Computed values

Formula, System, Method, Remark, Zinc-67 nuclear quadrupole coupling constant (NQCC) [MHz], Asymmetry parameter η, Local spin population from Voronoi analysis [electrons], net s-electron spin within the atom's projector augmented-wave sphere [electrons]
zinc(II) oxide (ZnO), "Vac_O–Cu_Zn center, charge 0, spin 1/2, about Cs symmetry, nucleus: Zn with 3 O at 2.00 to 2.01 Å, 2.99 Å from the atom with the most spin", HSE06, this charge is never the stable one, 4.88, 0.30, 0.000, -0.001